HISS run on WV4Zr (space group No. 216), at p = 9 GPa finished: calculated band-gap energy = 0.0 eV
HISS run on RuY2LiO6 (space group No. 14) (remark: not the ground state) finished: calculated band-gap energy = 3.3 eV
r2SCAN+SOC run on MoW5Si2 (space group No. 115) finished: calculated band-gap energy = 0.0 eV
GW (G0W0@HSE06) run on Li2H6PtO6 (space group No. 147), -1.5% (0001) biaxial strain finished: calculated band-gap energy = 6.1 eV